BaPt2Al9 [I41/amd, #141] by r²SCAN => reflectance at a wavelength of 450 nm 62 %, reflectance at a wavelength of 550 nm 61 %, reflectance at a wavelength of 633 nm 63 %, reflectance at a wavelength of 650 nm 64 %
LaAuZn2Al [Imm2, #44] by r²SCAN => reflectance at a wavelength of 450 nm 50 %, reflectance at a wavelength of 550 nm 53 %, reflectance at a wavelength of 633 nm 57 %, reflectance at a wavelength of 650 nm 57 %